Calculated properties

[rVV10] GeSb2Se2Te2, neutral point defect V_Ge in a sheet, 28-atom cell: vertical distance between the top and bottom atoms = 10.96 Å, mean outward NN displacement Δr around the defect = -0.115 Å, max. displacement of host atoms = 1.027 Å
[GGA-PBEsol] H2Al2S3O, freestanding sheet: vertical distance between the top and bottom atoms = 5.449 Å, length of lattice vector a = 3.255 Å, lattice constant b = 4.991 Å, mean nearest-neighbour distance of O = 1.789 Å, mean nearest-neighbour distance of S = 1.677 Å
[GGA-PBE] ordered SiAs0.5P0.5, point defect Ge_As (site 2 of 3) in a sheet, 11.1% Ge: vertical distance between the top and bottom atoms = 4.819 Å, change in the in-plane area per atom = -0.814 %
[GGA-PBEsol] ordered GeS0.5Se0.5, neutral point defect V_Se in a sheet, 32-atom cell: vertical distance between the top and bottom atoms = 2.538 Å, mean outward NN displacement Δr around the defect = -0.416 Å, max. displacement of host atoms = 0.621 Å
[GGA-PBEsol] Ga2SeS, neutral S-on-Se antisite in a sheet, 32-atom cell: vertical distance between the top and bottom atoms = 4.885 Å, mean outward NN displacement Δr around the defect = -0.026 Å, max. displacement of host atoms = 0.037 Å
[GGA-PBEsol] MnBi2Te4, neutral point defect V_Te (next to 3 Mn) in a sheet, 28-atom cell: vertical distance between the top and bottom atoms = 10.82 Å, mean outward NN displacement Δr around the defect = 0.163 Å, max. displacement of host atoms = 0.367 Å
[GGA-PBE] carbon (C), point defect N_C in a sheet, 12.5% N: vertical distance between the top and bottom atoms = 0.000 Å, average distance from the impurity site to the 3 nearest atoms = 1.413 Å, change in the in-plane area per atom = -1.513 %
[rev-vdW-DF2] beta-H2NiO2, freestanding sheet, 1 layer: vertical distance between the top and bottom atoms = 3.954 Å, length of lattice vector a = 3.113 Å
[rVV10] boron arsenide (BAs) (Fmm2, no. 42), freestanding sheet, 3 layers (remark: doubtful): vertical distance between the top and bottom atoms = 7.818 Å, mean interlayer d-spacing = 3.909 Å
[GGA-PBEsol] iridium dioxide (IrO2), (001) surface slab, about 10 Å thick, with Ge for the outermost Ir: vertical distance between the top and bottom atoms = 8.016 Å
[GGA-PBEsol] gallium(II) telluride (GaTe), point defect Si_Ga (site 2 of 3) in a sheet, 5.56% Si: vertical distance between the top and bottom atoms = 5.553 Å, average distance from the impurity site to the 4 nearest atoms = 2.571 Å, change in the in-plane area per atom = 0.659 %
[GGA-PBE] tantalum diselenide (TaSe2), point defect Sb_Ta in a sheet, 25% Sb: vertical distance between the top and bottom atoms = 3.429 Å, average distance from the impurity site to the 6 nearest atoms = 2.806 Å, change in the in-plane area per atom = 7.354 %
[r²SCAN] MoSeTe, neutral point defect V_Te (site 2 of 2) in a sheet, 36-atom cell: vertical distance between the top and bottom atoms = 3.960 Å, mean outward NN displacement Δr around the defect = 0.128 Å, max. displacement of host atoms = 0.181 Å
[r²SCAN] Bi5SbTe9, neutral point defect V_Te (site 7 of 9) in a sheet, 30-atom cell: vertical distance between the top and bottom atoms = 7.547 Å, mean outward NN displacement Δr around the defect = -0.116 Å, max. displacement of host atoms = 0.443 Å
[r²SCAN] ZrPtS2Se2, point defect Cl_Se (next to 1 Pt and 2 Zr) in a sheet, 12.5% Cl: vertical distance between the top and bottom atoms = 3.969 Å, average distance from the impurity site to the 3 nearest atoms = 2.810 Å, change in the in-plane area per atom = -3.288 %
[r2SCAN+D3(BJ)] H2CdO2 (P-3m1, no. 164), freestanding sheet, 4 layers: vertical distance between the top and bottom atoms = 17.94 Å, mean interlayer d-spacing = 4.597 Å
[GGA-PBE] Sn4SSe7, neutral Se vacancy (site 7 of 7) in a sheet, 36-atom cell: vertical distance between the top and bottom atoms = 3.411 Å, mean outward NN displacement Δr around the defect = 0.292 Å, max. displacement of host atoms = 0.357 Å
[GGA-PBEsol] HfPtSe3Te, P substituting for Te (next to 1 Hf and 2 Pt) in a sheet, 16.7% P: vertical distance between the top and bottom atoms = 3.711 Å, average distance from the impurity site to the 3 nearest atoms = 2.456 Å, change in the in-plane area per atom = -1.268 %
[r²SCAN] ZrPt2Se3Te3, point defect Sb_Se (next to 2 Pt and 1 Zr) in a sheet, 16.7% Sb: vertical distance between the top and bottom atoms = 3.591 Å, average distance from the impurity site to the 3 nearest atoms = 2.783 Å, change in the in-plane area per atom = -1.568 %
[GGA-PBEsol] TiReS4, Bi substituting for Re in a sheet, under -0.75% of biaxial strain in its plane, 16.7% Bi: vertical distance between the top and bottom atoms = 3.260 Å, average distance from the impurity site to the 6 nearest atoms = 2.646 Å, change in the in-plane area per atom = 0.000 %
[GGA-PBEsol] AsP, neutral point defect V_P (site 2 of 3) in a sheet, 36-atom cell: vertical distance between the top and bottom atoms = 2.826 Å, mean outward NN displacement Δr around the defect = -0.414 Å, max. displacement of host atoms = 1.612 Å
[GGA-PBEsol] SnPtS2Se2, point defect Bi_Se in a sheet, 25% Bi: vertical distance between the top and bottom atoms = 3.365 Å, average distance from the impurity site to the 3 nearest atoms = 2.849 Å, change in the in-plane area per atom = 1.210 %
[GGA-PBEsol] Mo4SSeTe6, neutral Mo vacancy (next to 2 Mo, 1 S and 5 Te) in a sheet, 24-atom cell: vertical distance between the top and bottom atoms = 10.31 Å, mean outward NN displacement Δr around the defect = 0.063 Å, max. displacement of host atoms = 0.823 Å
[GGA-PBEsol] ordered GaTe0.5Se0.5, neutral point defect Se_Te in a sheet, 36-atom cell: vertical distance between the top and bottom atoms = 4.953 Å, mean outward NN displacement Δr around the defect = -0.054 Å, max. displacement of host atoms = 0.070 Å